Mg2Si2AsP3 in No. 5 by r²SCAN (remark: signs depend on the cell's orientation) → piezoelectric strain coefficient (d14) -4.7 pC/N, piezoelectric strain coefficient (d16) 4.4 pC/N, piezoelectric strain coefficient (d21) 1.0 pC/N, piezoelectric strain coefficient (d22) 0.2 pC/N, piezoelectric strain coefficient (d23) -1.2 pC/N, piezoelectric strain coefficient (d25) -0.9 pC/N
gallosilicate sodalite Ga3Na4Si3O12Cl by r²SCAN (remark: signs depend on the cell's orientation) → piezoelectric strain coefficient (d14) 6.6 pC/N